Calculated properties

| crystal | symmetry | case | functional | remark | result |
|---|---|---|---|---|---|
| Si–Si bond oxidation by H2O2 in water (SiF3-Si(SiH3)2GeH3 cluster model of SiGe) | - | extra explicit H2O: 3, etchant: 1 mol/L, reaction type: multistep oxidation | ωB97M-V/SMD//B3LYP-D4 | this method missed its lab check | gas-phase electronic part of the Gibbs energy barrier at 25 °C -17.2 kJ/mol; continuum solvation part of the Gibbs energy barrier at 25 °C 17.0 kJ/mol; zero-point part of the Gibbs energy barrier at 25 °C 0.8 kJ/mol; thermal enthalpy part of the Gibbs energy barrier at 25 °C -2.0 kJ/mol; entropic (-TΔS) part of the Gibbs energy barrier at 25 °C 59.9 kJ/mol |
| HfZrO4 | Pc | Sc on Hf's site next to interstitial H, an ordered alloy, in its lowest form at each charge | DD-r²SCAN | not checked against measurements | lowest principal value of the elastic dipole (positive if it expands the crystal) (charge -2, Fermi level at the valence band top) -2.3 eV; middle principal value of the elastic dipole (positive if it expands the crystal) (charge -2, Fermi level at the valence band top) 8.2 eV; highest principal value of the elastic dipole (positive if it expands the crystal) (charge -2, Fermi level at the valence band top) 13.2 eV |